Simulation summary

Formula	Symmetry	Case	Method	Remark	Result
tetragonal Rb$_{3}$IrO$_{4}$	I4/mmm, no. 139	Pt-on-Ir substitution (Pt$_{Ir}$), 1/4 substitution	r2SCAN+D3(BJ)	doubtful: the cells may be in different spin or electronic states, so their differences needn't come from the stated change	net spin moment of the cell 9 μB
alpha-Cu3V2O8	-	B substituting for Cu (5-fold site), 1 in 6	r2SCAN+D3(BJ)-ATM	-	net spin moment of the cell 4 μB; largest spin moment on one atom 0.669 μB
CaMn2Bi2	P-3m1	neutral Mn vacancy, 30-atom cell	rMS-RPBEl	doubtful: the moment doesn't fit the electron count, so bands are partly filled on this k-mesh	net spin moment of the cell 4.871 μB; largest spin moment on one atom 4.241 μB
Cd2HgZn2Se5	R3m	Sb substituting for Se (next to 3 Cd and 1 Zn), 1 in 20	BEEF-vdW	doubtful: the moment doesn't fit the electron count, so bands are partly filled on this k-mesh	net spin moment of the cell 0.737 μB; largest spin moment on one atom 0.166 μB
ZnTe	-	Rh-on-Zn substitution (Rh$_{Zn}$), 1/16 substitution	PBEsol+SOC	doubtful: the moment doesn't fit the electron count, so bands are partly filled on this k-mesh	net spin moment of the cell 2.54 μB; largest spin moment on one atom 1.226 μB; largest orbital moment on one atom, in size 0.194 μB
coesite (SiO2)	C2/c	Li substituting for Si (site 1 of 2), 1 in 8	PBEsol+SOC	-	net spin moment of the cell 3 μB; largest spin moment on one atom 0.539 μB; largest orbital moment on one atom, in size 0.003 μB
rhombohedral As$_{4}$Se$_{3}$	R-3m, no. 166	Si-on-As substitution (Si$_{As}$) (3-fold site), 1/28 substitution	DFT (LDA)	doubtful	net spin moment of the cell 0.000 μB; largest spin moment on one atom 0.000 μB
trigonal SrRuIrO$_{6}$	P312, no. 149	neutral interstitial H atom (H$_{i}$), supercell size: 27 atoms	DFT (r2SCAN)	doubtful	net spin moment of the cell 4 μB; largest spin moment on one atom 1.449 μB
V3O7	Pmmn	neutral O vacancy (site 2 of 3), 40-atom cell	r2SCAN+D3(BJ)	doubtful	net spin moment of the cell 5.998 μB; largest spin moment on one atom 1.215 μB
WZ InAs	-	Pd-on-In substitution (Pd$_{In}$), 5.56% Pd-doped	DFT (r2SCAN)	doubtful	net spin moment of the cell 0.250 μB; largest spin moment on one atom 0.060 μB
monoclinic ordered Cs$_{0.5}$K$_{0.5}$InI$_{2}$	P2/m, no. 10	neutral missing Cs atom (v$_{Cs}$), supercell size: 32 atoms	DFT (r2SCAN)	-	net spin moment of the cell 1 μB; largest spin moment on one atom 0.357 μB
monoclinic BeCdZn$_{2}$S$_{4}$	Cm, no. 8	Cl-on-S substitution (Cl$_{S}$) (site 1 of 8), 1/16 substitution	TM	doubtful: the moment doesn't fit the electron count, so bands are partly filled on this k-mesh	net spin moment of the cell 0.778 μB; largest spin moment on one atom 0.084 μB
orthorhombic ordered W$_{0.25}$Mo$_{0.75}$SSe	Pmm2, no. 25	Bi-on-Se substitution (Bi$_{Se}$) (next to 3 Mo), 1/8 substitution	r2SCAN+rVV10	-	net spin moment of the cell 0.997 μB; largest spin moment on one atom 0.164 μB
monoclinic Mg$_{3}$Cd$_{3}$SSe$_{5}$	Cm, no. 8	Bi-on-Mg substitution (Bi$_{Mg}$) (site 2 of 3), 1/9 substitution	PBEsol+SOC	doubtful: the moment doesn't fit the electron count, so bands are partly filled on this k-mesh	net spin moment of the cell 0.730 μB; largest spin moment on one atom 0.239 μB; largest orbital moment on one atom, in size 0.104 μB
monoclinic MgY$_{2}$HfO$_{6}$	P2$_{1}$/c, no. 14	P-on-O substitution (P$_{O}$) (site 3 of 3), 1/24 substitution	DFT (r2SCAN)	-	net spin moment of the cell 1 μB; largest spin moment on one atom 0.456 μB
Ba2MnO3	C2/c	F substituting for O (site 2 of 4), 1 in 12	r2SCAN+rVV10	not the ground state	net spin moment of the cell 19 μB; largest spin moment on one atom 3.979 μB